Co(CO)3(NO) adsorbed on Co/Si-terminated CoSi2(110) was studied in r²SCAN+rVV10//rev-vdW-DF2 (remark: the same calculation in rev-vdW-DF2 missed its lab check on binding energies; a bond is so stretched that an adsorbate may be little more than its pieces; a ligand is bound by another atom than usual), where its harmonic free energy of adsorption at 10 Pa and 200 °C equals -1.33 eV, its harmonic free energy of adsorption at 10 Pa and 300 °C equals -1.02 eV and its harmonic free energy of adsorption at 10 Pa and 400 °C equals -0.72 eV.

Within r²SCAN on HSE06 geometries, Si on C's site next to vanadium (V, which isn't a vacancy) on Si's site in 4H-SiC in P63mc (4H polytype, charge 0, spin 1/2, on the quasi-cubic site of C and the quasi-cubic site of Si, about C1 symmetry, nucleus: Si with 4 C at 1.86 to 1.94 Å, 2.68 Å from the atom with the most spin) (remark: the isotropic part lacks core polarization) is found to have a ²⁹Si Fermi contact term of -25.2 MHz and a ²⁹Si anisotropic hyperfine parameter b (with A∥ = a + 2b) of -1.18 MHz.

interfacial Br in the Cu(111)/N-TiN(111) coincidence interface (N-terminated TiN) (most compressed Cu site substituted (one solute per 0.66 nm²), 4:3 commensurate cells, misorientation 30°, TiN strains -2.4% and -2.4%) was studied in r²SCAN (remark: not checked against measurements; an idealized interface, with no sites tried inside the TiN), where its ΔE_seg (bulk Cu substitutional reference, negative = exothermic segregation) equals -0.09 eV.

substitutional zirconium on an tantalum site in a-Ta50Si20N30 (avg. over sites) was studied in RPBE on r²SCAN geometries (remark: not checked against measurements; a learned potential made the glass; some hops end in hardly any well; sites were chosen for an easy hop of the host's atom), where its Em (hop into adjacent Ta vacancy) equals 1.26 eV.

Within r²SCAN ΔSCF on r²SCAN+rVV10 geometries, a surface Mo atom (bonded to H and 10 Mo, and to C of the adsorbate; 0.1 Å above the adsorbate-free surface's top heavy atom; one of 2 alike) beside reacted SiH2(NEt2)2 (split into C8H21N2Si (on Mo) and H (on Mo)) on bare Mo(110) (coverage 0.65 per nm²) (remark: its lab check passed, but had no case like this; other products may be lower) is found to have a Mo 3d5/2 core-level binding energy (CLBE, Fermi-level reference, aligned to one measured peak) of 227.82 eV, a Mo 3d5/2 binding energy shift relative to the substrate peak of -0.08 eV, a Mo 3d5/2 XPS shift due to initial-state effects, measured from the substrate's own peak of 0.03 eV and a Mo 3d5/2 core-level shift from the substrate line (final-state part only) of -0.11 eV.

Within r²SCAN+rVV10//rev-vdW-DF2, the reaction RuO(cymene)* → RuO* + cymene* on Ru(10-11) (cymene: p-cymene) (remark: the same calculation in rev-vdW-DF2 missed its lab check; an adsorbate's ring lies on the surface, and has nearly left its metal; the barrier may be far too high, as the path may not begin at the reactant's lowest pose) is found to have a transition-state energy relative to the adsorbed reactant of 0.87 eV.

Within r²SCAN+rVV10, rock salt-type GaN:Cr (4.17% of cations) (fully relaxed Ga46Cr2N48 supercell, one special quasi-random structure) is found to have a CN_eff(Ga) of 6.0, a mean bond length around Ga of 2.104 Å, a CN_eff(Cr) of 6.0, a mean bond length around Cr of 2.103 Å, a CN_eff(N) of 6.0 and a mean bond length around N of 2.104 Å.

The indium-indium pair (InSn–InSn) in tetragonal stannous oxide (charge 0, atom: O with 3 Sn at 2.18 to 2.20 Å and 1 In at 2.30 Å, 2.3 Å from the defect) was studied in r²SCAN, where its net Bader charge on O in the ground state equals -1.30 e and its change in O Bader charge relative to the perfect crystal equals 0.02 e.

the silicon nitride wet-etch step in which water, aided by H2SO4, cleaves the Si-N bond of the model cluster SiF3-NHSiH3 in aqueous solution (extra explicit H2O: 3, etchant: 1 mol/L, preassociated, mechanism: associative) was studied in LC-ωPBE-D3(BJ)/SMD//B3LYP-D4 (remark: this method missed its lab check; no saddle was found, so a constrained structure stands in for it; in ωB97M-V/SMD it lies below a neighboring minimum, so is no barrier from that side), where its Gibbs free energy difference ΔG at 25 °C of transition state 1 (Si-O formation accompanied by H transfer) with respect to the sum of the isolated reactants equals 35.2 kJ mol⁻¹.

The sulfur-sulfur pair (SO–SO) in low quartz (silicon dioxide) (lowest formation energy configuration for each q) was studied in r²SCAN (remark: not checked against measurements), where its (+2/+1) level relative to the valence band maximum equals 0.65 eV.

Within HSE06, a substitutional vanadium impurity at the hafnium site in HfSiO4 (hafnium orthosilicate) in I4_1/amd (charge -2, spin 3/2, about C2v symmetry, nucleus: Si with 4 O at 1.61 to 1.63 Å, 2.73 Å from the atom with the most spin) (remark: the isotropic part lacks core polarization) is found to have a weakest principal silicon-29 hyperfine coupling of -0.88 MHz, a ²⁹Si hyperfine parameter A2 (principal values ordered by magnitude) of -0.92 MHz and a silicon-29 hyperfine interaction along the principal axis of strongest coupling of -2.98 MHz.

Vacancy-mediated migration of iridium in TaC (tantalum monocarbide) in Fm-3m (Ta-site substitutional–vacancy pair, vacancy also on the Ta site) was studied in r²SCAN (remark: not checked against measurements; activation energies built on it missed their lab check), where its migration barrier in all three dimensions equals 4.68 eV and its maximum saddle-point energy of the dopant-moving jumps, with the lowest dopant–vacancy pair as zero equals 2.37 eV.

Within r²SCAN+rVV10, the etch step (*Si)2(*SiH)Si(NH2) + H2O(g) + H2O(g) → (*Si)2Si(NH2)(OH) + *SiH2 + H2O(g) (H2O breaking the Si-Si dimer bond, with a second H2O as the proton's relay) on (2×1)-reconstructed Si(100) surface with one NH2/H pair on every dimer and all NH2 on the same side of the row (A_cell = 1.18 nm²) (remark: this method missed its lab check on barriers; the saddle may be that of another motion) is found to have an E(TS) − E(adsorbed reactants) of 1.69 eV, a transition state energy ETS referenced to the free reactants of 0.53 eV and an E(TS) − E(adsorbed products) of 2.07 eV.

The nitrogen-hydrogen pair (N_{O}–H_{i}) in beta-gallia in C2/m (3-coordinate O site, mean O–Ga bond length 1.87 Å, spin-only moments 1 μB (charge +1) and 0 μB (charge 0), charge 0 in a higher-lying local minimum) was studied in r²SCAN (remark: one charge is never the lowest (negative U); this method missed its lab check), where its (+1/0) level relative to the valence band maximum equals 1.81 eV and its donor ionization energy (+1/0) equals 1.21 eV.

An ordered monolayer of the thiol C6H5F9S (R-SH → RS* + H*, R = 1H,1H,2H,2H-perfluorohexyl, H* on a surface anion) on adsorbate-free anatase TiO2(101) (2.58 molecules/nm², 1 per cell) was studied in rev-vdW-DF2 (remark: protons moved, so the layer isn't quite the equation's product), where its number of gauche dihedrals in the tail chains equals 0 per cell, its average number of bonds anchoring the adsorbate to the surface equals 1 per molecule and its bond distance between the adsorbate S and the surface Ti equals 2.70 Å.

Within r²SCAN, one extra Cd atom in NbN (niobium mononitride) in P-6m2 (in a Nb site, the original Nb pushed off it) (remark: a structure wasn't relaxed in its final electronic state) is found to have a Bader charge on Cd of 0.34 e, a Cd magnetic moment of 0 μ_B, an Ω_rel of 29.8 Å^3, a shortest Cd-N interatomic distance of 2.15 Å and a shortest Cd-Nb interatomic distance of 2.29 Å.

Within TASK, an O vacancy near the interface of SiO2 on Si(111) (2.2 Å into the amorphous SiO2 from interface 2, at a site bonded to 2 Si) (remark: one site in one model; the carrier is trapped on other atoms nearby; its rebonding leaves an atom further out short of a bond; the same calculation in HSE06 missed its lab check) is found to have a disproportionation energy U_eff for 2 D^q → D^(q+1) + D^(q−1), q = +1 of -1.03 eV.

A Ti atom (bonded to 3 O at 2.04 to 2.20 Å and 3 N at 2.07 to 2.14 Å; bonded to the added O; in the electrode's outer plane that the polarization points away from) at interstitial O (1.5 Å into the orthorhombic Hf0.5Zr0.5O2 from the electrode's outer plane that the polarization points away from) in a stack of orthorhombic Hf0.5Zr0.5O2 between TiN(111) electrodes with 5.6 more O per nm² was studied in PBEsol ΔSCF on r²SCAN geometries (remark: atoms' shifts narrowly missed their lab check; one small model of the interface; the oxide has a head-to-head domain wall; includes a wider rearrangement of the stack; atoms move off their sites), where its Ti 2p3/2 XPS peak position in binding energy (EF = 0, calibrated to one measured peak) equals 455.67 eV, its EB(Ti 2p) − mean EB(Ti 2p, defect-free electrode interior) equals 0.07 eV, its Ti 2p initial-state shift with respect to the average binding energy in the electrode interior of the defect-free stack equals 0.29 eV and its Ti 2p CLS, final-state part (ref. electrode interior mean, no defect) equals -0.22 eV.

interstitial H in amorphous In-Sn-O with an In/Sn atomic ratio of 5/1 (mean for O sites in In2Sn1 coordination) was studied in r²SCAN (remark: a learned potential made the glass; not checked against measurements), where its ΔE_site relative to the average oxygen site (charge +1) equals -0.15 eV.

Interstitial osmium (Os_{i}) diffusion in Ta4N5 in I4/m was studied in optB86b-vdW on r²SCAN geometries (remark: not checked against measurements), where its diffusion barrier along [001] equals 4.13 eV, its Em (3D), upper bound equals 4.45 eV and its dissolution energy of Os at the rate-limiting saddle point (reference: bulk osmium) equals 8.67 eV.

Within HSE06, the titanium-hydrogen pair (Ti_{Mg}–H_{i}) in B1 magnesia (charge 0, spin 1/2, about Cs symmetry, nucleus: Ti with 1 H at 1.62 Å and 6 O at 2.15 to 2.18 Å, part of the defect and with the most spin) is found to have a spin-up minus spin-down electron count in the atom's Voronoi cell of 0.893 electrons, a s-projected spin magnetization within the atom's PAW sphere of 0.005 electrons, a l = 1 component of the spin population in the atom's PAW sphere of 0.007 electrons and a d-projected spin magnetization within the atom's PAW sphere of 0.875 electrons.

Within r²SCAN, an In atom (bonded to 6 O at 2.12 to 2.28 Å) (the lower in coupling of 2 such) in amorphous In-Ga-Zn oxide (In:Ga:Zn = 4:1:1) (defect-free, quenched sample 6) (remark: such values missed their lab check, which had only other elements; a learned potential made the glass) is found to have a ¹¹⁵In NMR quadrupolar coupling parameter C_Q of 145 MHz and an electric field gradient asymmetry parameter of 0.44.

TiAl (titanium monoaluminide) in P4/mmm (L1₀, compressive loading along [110], remaining stress components relaxed to zero) was studied in r²SCAN (remark: past the first instability in r2SCAN), where its minimum Christoffel stiffness over all directions and polarizations (14% strain in compression) equals -5.5 GPa, its minimum Christoffel stiffness over all directions and polarizations (16% strain in compression) equals -16.3 GPa, its minimum Christoffel stiffness over all directions and polarizations (18% strain in compression) equals -27.5 GPa, its minimum Christoffel stiffness over all directions and polarizations (20% strain in compression) equals -42.9 GPa and its minimum Christoffel stiffness over all directions and polarizations (30% strain in compression) equals -188.2 GPa.

gaseous Si(NEt2)(OMe)3 (name: (diethylamino)trimethoxysilane) was studied in binary-encounter-Bethe (BEB) theory on G0W0 levels//ωB97X-D3(BJ) (remark: this method missed its lab check), where its total electron-impact ionization cross section at the peak equals 31.3 Å².